Computed values

| Crystal | Case | Functional | Remark | Result |
|---|---|---|---|---|
| amorphous SiO₂ with 4.1 OH groups/nm² | C atom (in C6H15O3Si; bonded to 3 H and C; one of 3 alike) of the adsorbed product of the step O-H* + Si(OEt)4 → O-Si(OEt)3* + EtOH, coverage = 0.69/nm2 | HSE06 ΔSCF on r²SCAN+rVV10 geometries | its lab check passed, but had no case like this; one small patch, and a learned potential made the glass; the surface is metastable, as it has a lower form; the product may have lower forms | BE(C 1s) relative to E_vac of the surface prior to adsorption (single-line experimental calibration) 290.33 eV |
| (2×2)-O/Ru(0001) (0.25 ML, hcp hollow) | C atom (bonded to 2 H and 2 C; one of 4 alike) of intact adsorbed HexSH, coverage = 0.99/nm2 | RPBE ΔSCF on r²SCAN+rVV10 geometries | its lab check passed, but had no case like this; the hole is probably overscreened in this small cell | Fermi-referenced C 1s XPS binding energy calibrated to a single measured peak 284.87 eV |